Computed values

At the PBEsol level, the band of the N-H stretch of hydrogen-bonded NH2 bonded to Hf and Si (one mode per cell) at the reacting site before the step N-HfCl3* + NH3 → N-HfCl2(NH2)* + HCl (earlier: HfCl4 binds at N-H and loses Cl as HCl) on β-Si3N4(0001) surface terminated with 6.0 NH2 and 6.0 NH per nm² (in-plane cell area of 1.5 nm²) (remark: not checked against measurements; rough, from few k-points) shows an infrared intensity (per cell, summed over both in-plane directions) of 170 km/mol.
According to r²SCAN+rVV10, Cl-passivated Ge(111), one Cl per top Ge, with 21.7 nm⁻² O added by adsorption (surface area of 1.25 nm² per cell) (remark: a rebuilt layer, which a real surface needn't reach) has a mean Bader charge before the modification (lifted surface Ge bonded to 2 O of the added atoms) of 0.52 e and a mean Bader charge after the modification (lifted surface Ge bonded to 2 O of the added atoms) of 2.26 e.
According to PBEsol ΔSCF on r²SCAN+rVV10 geometries, a Ti atom (in Cl3Ti; bonded to 3 Cl, and to 2 O of the surface) of the adsorbed product of the step O-H* + TiCl4 → O-TiCl3* + HCl on hydroxylated wurtzite ZnO(10-10), with 3.0 terminal OH, 3.0 bridging OH and 3.0 H2O per nm² (coverage 0.75 per nm²) (remark: not checked against measurements; the product may have lower forms; less sure, as electrons probably drifted into a level that the hole pulls down; less sure for a transition metal in a compound) has a core-level Ti 2p3/2 binding-energy shift (relative to Ti bonded to 4 Cl in gaseous TiCl4) of -3.18 eV.
According to r²SCAN, an O atom (bonded to 4 In; 3.97 Å from the defect) at interstitial H (charge -1; as H on metal; nearest metals In at 1.8 Å, In at 1.9 Å, Zn at 2.2 Å, Zn at 3.5 Å and In at 3.5 Å) in a-InZnO (In:Zn = 5:1) (remark: such values missed their lab check; a learned potential made the glass; usually not the lowest form at this charge) has a quadrupole coupling C_Q of ¹⁷O of -2.57 MHz and a field-gradient asymmetry η of 0.81.
According to r²SCAN+rVV10, GaN in the NaCl (B1) structure containing 25% calcium and 25% tin on the metal sites (zero pressure, one Ga24Ca12Sn12N48 SQS) has an effective coordination number of Ga of 4.3, a mean bond length of Ga of 2.048 Å, an effective coordination number of Sn of 5.8, a mean bond length of Sn of 2.208 Å, an effective coordination number of Ca of 5.7 and a mean bond length of Ca of 2.417 Å.
According to HSE06, the Ga_{Mg}–Na_{Mg} pair in periclase (MgO) (charge -1, spin 1/2, about C2v symmetry, nucleus: Na with 6 O at 2.21 to 2.23 Å, part of the defect, 2.89 Å from the atom with the most spin) (remark: this charge is never the stable one) has a quadrupole coupling eQVzz/h of ²³Na of 0.48 MHz and a net spin on the atom (in its Voronoi cell) of 0.001 electrons.
At the r²SCAN level, the Zn_{Ga}–Li_{i} pair in monoclinic Ga2O3 (energetically preferred configuration in each charge state) (remark: not checked against measurements) shows a lowest principal value of the elastic dipole (positive if it expands the crystal) (charge 0) of 4.0 eV, a middle principal value of the elastic dipole (positive if it expands the crystal) (charge 0) of 8.0 eV and a highest principal value of the elastic dipole (positive if it expands the crystal) (charge 0) of 15.1 eV.
According to RPBE on r²SCAN geometries, the Cd_{C} defect in orthorhombic C1 Mo2 [Pbcn] (remark: not checked against measurements) has a solution energy (against bulk Cd and diamond) of 7.91 eV.
At the HSE06 on r²SCAN geometries level, La interstitial in a-HfSiO4 (Fermi level at the middle of the band gap) (remark: not checked against measurements; a learned potential made the glass) shows a most stable charge state of 3 e.
According to LAK + Landauer transport, Mg at the Σ3 (110) twist grain boundary in bcc Mo (substituting for Mo, 1.19 solute atoms per nm²) (remark: the same calculation in r2SCAN missed its lab check on pure metals' clean boundaries; the solute hardly binds there; the solute's site lies off the boundary plane; may not be converged) has a specific resistance added to the clean boundary's of 0.142 fΩ m², a specific resistance of 0.934 fΩ m², a mean electron reflection probability of 50.9 % and a Landauer conductance per area of 0.5456 ×10¹⁵ S/m².
According to optB88-vdW//rev-vdW-DF2, the surface step Si2H6* + F* → SiH3SiH2* + HF* on the Si-terminated TaSi2(10-12) surface carrying 15.7 preadsorbed F per nm² (in-plane cell area 1.53 nm²) (remark: the same calculation in rev-vdW-DF2 missed its lab check on clean surfaces' barriers; the surface itself rearranges; the layer rearranges into a lower form than its reference; it may split as it lands; the layer rearranges into a higher form than its reference, and a lower one may exist; the layer has a lower arrangement that the search missed; the search may have missed a lower arrangement of the layer; may include a further rebuilding of the surface) has an activation barrier from the separately adsorbed reactants of 3.13 eV.
According to DD-PBE0 on HSE06 geometries, the F_{O}–V_{Si} pair in zircon (ZrSiO4) (charge 0, spin 1/2, about Cs symmetry, nucleus: Si with 4 O at 1.62 to 1.63 Å, 3.38 Å from the atom with the most spin) (remark: the isotropic part lacks core polarization) has an isotropic ²⁹Si hyperfine coupling a of 0.19 MHz and an axial ²⁹Si hyperfine coupling b (A∥ = a + 2b) of -0.38 MHz.
At the r²SCAN level, an O atom (bonded to 1 Ga and 2 Zn; 2.55 Å from the defect) at an O vacancy holding one H (charge -1; as H on metal; the missing O was bonded to 3 Ga; nearest metals Ga at 1.5 Å, Ga at 1.9 Å, Ga at 2.0 Å, Zn at 2.5 Å and Zn at 3.4 Å) in a-GaZnO (Ga:Zn = 1:2) (remark: such values missed their lab check; a learned potential made the glass; it may ionize in a larger cell; metals trap two of the electrons, and in HSE06 such forms are almost never as stable as charge +1) shows a quadrupole coupling C_Q of ¹⁷O of 4.97 MHz and a field-gradient asymmetry η of 0.56.
According to r²SCAN+rVV10//rev-vdW-DF2, the reaction N2H4* + F* → NH2NH* + HF* on the Ir(100) surface (remark: the same calculation in rev-vdW-DF2 missed its lab check; a lower minimum lies just before the saddle) has an activation barrier from the separately adsorbed reactants of 0.44 eV.
At the HSE06 level, the Ga vacancy-H complex in the near-interface region of Al2SiO5 on (0001) GaN (depth 3.5 Å in the GaN, Ga-polar (0001) face against Al2SiO5, interface 1) (remark: one site in one model) shows a net spin moment (charge state -2) of 0.00 μB, a length of the H atom's shortest bond, to N (charge state -2) of 1.030 Å and an intrinsic atomic orbital (IAO) charge of the H atom (charge state -2) of 0.34 e.
According to r²SCAN+rVV10, the etch step (*NH)(*O)Si(OH)2 + H2O(g) → (*O)Si(OH)3 + *NH2 (H2O breaking the Si-N back bond, with a neighbouring group of the surface as the proton's relay; once the site has reacted with 1 H2O) on amorphous Si2N2O with NH2, OH and NH surface densities of 1.7, 3.4 and 3.4 nm⁻², respectively (reacting Si initially has nearest neighbors O at 1.62, 1.63 and 1.66 Å and N at 1.71 Å and loses its bond to the one at 1.71 Å, 1.18 nm² cell) (remark: its edge-sharing tetrahedra may be unusually reactive; one patch of a glass that a learned potential made; one site of one small amorphous model; the surface is metastable, as it has a lower form) has a change in the cell's outward dipole (with the products adsorbed, from the surface before the step) of 0.05 e Å.
According to PBEsol + transition-state theory with r²SCAN vibrations, the Si adatom on the Pd-terminated (11-20) surface of Fe2P-type Pd2Si (without reconstruction, thermodynamically most stable termination) (remark: the same calculation in r2SCAN missed its lab check on pure metals' adatoms; the vibrations may not be converged with the k-points; a lower path may exist; no saddle was resolved above the path's highest minimum; the saddle point is unconfirmed; this ideal face wouldn't be stable in equilibrium; the crystal distorts easily, so it may depend on the cell; may be far off, as the crystal is nearly unstable; an unusually large prefactor, for which the harmonic approximation is untested) has a log10 of the defect's own diffusion coefficient in cm²/s at 300 °C (along [001]) of -7.1, a log10 of the surface mass-transport diffusivity δD in cm³/s at 100 °C (along [001], stoichiometric crystal) of -32.2, a log10 of the surface mass-transport diffusivity δD in cm³/s at 300 °C (along [001], stoichiometric crystal) of -25.3 and a log10 of the surface mass-transport diffusivity δD in cm³/s at 400 °C (along [001], stoichiometric crystal) of -23.5.
At the HSE06 on r²SCAN geometries level, a Zn atom (bonded to 4 O at 1.90 to 2.00 Å) in amorphous Ga-Zn oxide (Ga:Zn = 2:1) (defect-free, quenched sample 5) (remark: such values missed their lab check; a learned potential made the glass) shows a quadrupole coupling C_Q of ⁶⁷Zn of -13.1 MHz.
According to r²SCAN, an additional O atom in a-ZrB2 (average over simulation cells) (remark: not checked against measurements; a most stable site has a host atom moved to another place, and a lower one may have been missed; a cell of the glass isn't fully settled; a learned potential made the glass) has a zero-point correction to the solution energy at the most stable site (from triplet O2 gas) of 0.04 eV.
According to r²SCAN+rVV10, a surface Al atom (bonded to 3 O, and to N of the adsorbate; 0.2 Å below the adsorbate-free surface's top heavy atom) beside intact adsorbed aniline on bare a-Al2O3 (surface coverage 0.90 nm⁻²) (remark: one small patch, and a learned potential made the glass) has a shortest bond length Al-O of 1.70 Å, a longest bond length Al-O of 1.80 Å and a bond length Al-N (to the adsorbate) of 2.03 Å.
According to LDA, polar orthorhombic (Pca21) Hf0.5Zr0.5O2 ((101) film at -1% biaxial strain, one quasi-random Hf16Zr16O64 cell, uniform polarization reversal through the tetragonal structure) (remark: the same calculation in r2SCAN+rVV10 missed its lab check; real films switch at far lower fields) has an intrinsic coercive field from the path's steepest slope (forward) of 15.1 MV/cm and an intrinsic coercive field from the path's steepest slope (backward) of 15.1 MV/cm.
At the r²SCAN level, Cu-substituted Mo site at the tetragonal MoSi2(110)–bcc Ta(110) coincidence-lattice interface (solute coverage 1 atom per 1.06 nm², 3:7 coincidence cell, 24.7° rotation, Ta strained 1.4% and -3.1%) (remark: not checked against measurements; an idealized interface, with no sites tried inside the Ta) shows a segregation energy from a substitutional site in bulk MoSi2 (negative if bound) (most stable site) of -1.73 eV.
At the r²SCAN ΔSCF on r²SCAN+rVV10 geometries level, a C atom (bonded to 2 H, O and C; one of 3 alike) of intact adsorbed (3-aminopropyl)triethoxysilane on hydroxylated monoclinic HfO2 (-111) facet with 2.3 terminal OH and 2.3 μ-OH groups per nm² (surface coverage 0.76 nm⁻²) (remark: not checked against measurements; partly dissociated, with a bond stretched by over 18%; a bond of the surface opens) shows a core-level C 1s binding-energy shift (relative to C bonded to 2 H, O and C in gaseous APTES) of -0.60 eV and an initial-state part of the C 1s shift (relative to C bonded to 2 H, O and C in gaseous APTES) of 0.61 eV.
According to HSE06, a vanadium atom occupying an As lattice site in monoclinic As2 Se3 [C2/m] (at the 4i position with 6 Se nearest neighbours at 2.68 Å on average) (remark: this method missed its lab check on levels) has a zero phonon line (hole capture at charge -1) of 0.74 eV, a relaxation energy (hole capture at charge -1) of 0.22 eV, a mean phonon energy (hole capture at charge -1) of 22 meV, a lower bound on the Huang Rhys factor (hole capture at charge -1) of 10.1, a classical barrier to nonradiative capture (hole capture at charge -1) of 0.31 eV and an emission peak if radiative (hole capture at charge -1) of 0.52 eV.